OH/4H-SiC(0001) (1 ML, Si on-top sites), band of the C-H stretch of CH3 bonded to N (one mode per cell) at the reacting site after the step O-H* + Hf(NMe2)4 → O-Hf(NMe2)3* + HNMe2, 1.0 nm² supercell
functional: r2SCAN+rVV10
remark: an idealized termination; the product may have lower forms
mean length of the bonds involved in the stretch: 1.087 Å
bond-parallel Cartesian force constant k_∥ between the two bonded atoms: 30.9 eV/Å²

an α-In2Se3-type monolayer of Ga2S2Se (S-Ga-Se-Ga-S from the bottom), in a form with sixfold metals and the middle anion centred (AbCaB), on the polar form's lattice
functional: HSE06 on r2SCAN+rVV10 geometries
remark: not checked against measurements
relative energy with respect to the polar structure: 360.53 meV per 5-atom cell

clean Si-Co-Si trilayer-terminated CoSi₂(111), C atom (in a molecule with no bond to the surface; bonded to 3 H and C; one of 3 alike) of intact adsorbed GaEt3, coverage = 0.91/nm2
functional: PBEsol ΔSCF on r2SCAN+rVV10 geometries
remark: not checked against measurements; at best metastable, as a reacted form is lower
C 1s core-level shift vs. C bonded to 3 H and C in gaseous TEGa (adsorbate-free surface work function added): -1.62 eV

monoclinic HfO₂ (P2₁/c), nearest-neighbor W_Hf–V_Hf pair, q = -1, S = 1/2, approximately C1 symmetry
functional: DD-PBE0 on HSE06 geometries
remark: this charge is never the stable one
combined contribution of all hafnium atoms to the net spin magnetisation: -0.02 electrons
combined contribution of all oxygen atoms to the net spin magnetisation: 1.02 electrons
combined contribution of all tungsten atoms to the net spin magnetisation: 0.00 electrons

HfZrO4 (Pc), Al on Hf's site next to Y on Zr's site, polar orthorhombic phase, Hf and Zr in alternate (001) planes, charge -1, spin 1/2, about C1 symmetry, nucleus: Al with 6 O at 1.91 to 2.02 Å, part of the defect, 1.93 Å from the atom with the most spin
functional: r2SCAN on HSE06 geometries
remark: this charge is never the stable one
²⁷Al nuclear quadrupole coupling constant (NQCC): 3.09 MHz
Voronoi atomic spin population ρ: -0.009 electrons

germanium and cerium co-doped Hf₀.₅Zr₀.₅O₂, monoclinic P21/c polymorph, 6.25% and 6.25% of cation sites respectively, cell and ions relaxed to zero stress, single Hf₁₄Zr₁₄Ge₂Ce₂O₆₄ SQS cell
functional: DFT (LDA)
remark: not checked against measurements
ΔE relative to the polar Pca2_1 phase: -24.5 meV per formula unit

Pb/Ir(111) (single adatom)
functional: DFT-PBEsol
remark: the same calculation in r2SCAN+rVV10 missed its lab check on barriers
surface migration energy by the hopping mechanism, easiest direction: 0.086 eV

N₂O adsorbed on Ru(0001) precovered with trimethylenemethane at 2.9 per nm², 1.02 nm² cell, tmm: trimethylenemethane
functional: rev-vdW-DF2
remark: this method missed its lab check on clean surfaces
ΔE_ads (negative for stable adsorption): -1.08 eV